r2SCAN predicts that Ba3La2Al2O8(O2) (space group I4/mmm) has a volume of 14.2 Å³ per atom.

PBE predicts that Bi3O3ClF2 (space group P4/nmm) has a volume of 17.2 Å³ per atom.

r2SCAN predicts that Ba5PdPbSi (space group Fmmm) has a volume of 39.3 Å³ per atom.

PBE gives MoSBr (space group F-43m) a volume of 21.3 Å³ per atom.